Computed values

ordered Si$_{0.25}$Ge$_{0.75}$ (I$\bar{4}$2d, tetragonal) by LDA => calculated bandgap energy 0.38 eV
ordered PbS$_{0.75}$Se$_{0.25}$ (P2$_1$/m, monoclinic), (001)-oriented surface, slab thickness = 11.9 Å by r2SCAN => valence band maximum below the vacuum level 4.62 eV
Ca6HfSe6S2 (I4/mmm) by r2SCAN => B$_0$ 48 GPa
Al$_3$NiRu$_2$ (P4/mmm, tetragonal) by r2SCAN+rVV10 => calculated bandgap energy 0.00 eV